Calculated properties

DFT-r2SCAN predicts that Hf₄CN₃ [Pm3̄m, no. 221] has a C_abs/V of a small sphere in water (400–700 nm) of 53 μm²/μm³ and a C_abs/V of a small sphere in water (700–1350 nm) of 1.4 μm²/μm³.
DFT-r2SCAN predicts that Sc8CAs3Se3 [R-3m] has an average Bader volume of Sc of 12.5 Å3, an average Bader volume of C of 19.5 Å3, an average Bader volume of As of 32.7 Å3 and an average Bader volume of Se of 31.9 Å3.
r2SCAN+rVV10 gives SnIn₄Te₇ [Pmn2₁, no. 31] a calculated min. direct gap (incl. SOC) of 1.10 eV.
r2SCAN + SOC gives Mg₂Na₂KH₇ [I4/mmm, no. 139] a valence-band spin splitting of 0.00 meV, a k-linear spin-splitting coefficient of the valence band of 0.00 eV Å, a conduction-band spin splitting Δ_c of 0.00 meV and a SOC-induced spin-splitting parameter α (conduction band) of 0.00 eV Å.
DFT-r2SCAN gives Fe₅Cr₂ [I4/mmm, no. 139] a ⟨q_Bader⟩(Cr) of 0.19 e and a ⟨q_Bader⟩(Fe) of -0.08 e.
DFT-r2SCAN gives FePt12Ga3 [P4/mmm] a Fe 3d electron count per atom (filled states) of 6.3, an occupied Fe 3d band center relative to the Fermi level of -4.17 eV, a Pt 5d electron count per atom (filled states) of 8.9, an occupied Pt 5d band center relative to the Fermi level of -3.51 eV, a Ga 4s electron count per atom (filled states) of 1.3 and an occupied Ga 4s band center relative to the Fermi level of -6.78 eV.
r2SCAN+rVV10 predicts that GdKSe₂ [R3̄m, no. 166] has a calculated minimum direct band gap of 2.31 eV.
DFT-r2SCAN predicts that ZnAg₃K₃F₈ [R3̄m, no. 166] has a potassium electric field gradient (V_zz) of -3.02 ×10²¹ V/m², a η_Q(K) of 0.64, a modulus of the potassium nuclear quadrupole coupling e²Qq/h of 4.40 MHz, a position of the highest-frequency peak in the potassium NQR spectrum of 2.35 MHz, a silver electric field gradient (V_zz) of 5.60 ×10²¹ V/m² and a η_Q(Ag) of 0.43.